Calculated properties

| Compound | Space group | Theory | Formation energy [eV/atom] |
|---|---|---|---|
| NiAsO3 | P21/c | r²SCAN+U | -1.25 |